| compound | space group | case | functional | remark | result |
|---|---|---|---|---|---|
| AlIn3P2AsSb | P1, #1 | +2% strain applied along the [010] axis | r²SCAN | - | average volume per atom 27 Å³/atom |
| NaAlPo2 | I4/mcm, #140 | - | LDA | doubtful: it includes the strain energy of another functional's geometry | formation energy per atom -0.4 eV per atom |